Computed values

orthorhombic Zr2Ti2CN in Cmmm by LDA (remark: doubtful: it includes the strain energy of another functional's geometry) -> ΔH_mix relative to Zr4CN (Cmmm) and Ti4CN (Cmmm) 3.833 meV/atom